{"compound": "low-density a-InGaZnO4 (ρ = 5.24 g/cm³)", "system": "Zn atom (bonded to 4 O at 1.96 to 2.12 Å), melt-quench model no. 6, without defects", "method": "HSE06 on r2SCAN geometries", "remark": "such values missed their lab check; a learned potential made the glass", "electric quadrupole interaction constant C_Q(⁶⁷Zn) [MHz]": 10.9}